We ran r²SCAN on O vacancy with 2 added F atoms near the amorphous Al2O3/amorphous InGaZn4O7 interface (0.2 Å into the a-InGaZn4O7 from interface 2) (remark: one site in one model; shallow levels aren't counted) and found that its charge state stable throughout the band gap of amorphous InGaZn4O7 is 0.00 e.